We ran r2SCAN on an O atom (bonded to 2 Ga and 1 Zn; 3.18 Å from the defect) at interstitial H (charge -1; as H on metal; nearest metals Ga at 1.6 Å, Zn at 2.3 Å, Zn at 2.5 Å, In at 3.1 Å and Ga at 3.1 Å) in InGaZnO4 (amorphous, quench rate = 270 K/ps) (remark: such values missed their lab check; a learned potential made the glass; usually not the lowest form at this charge) and found that its ¹⁷O C_Q is 5.38 MHz and its asymmetry parameter of the nuclear quadrupole interaction is 0.34.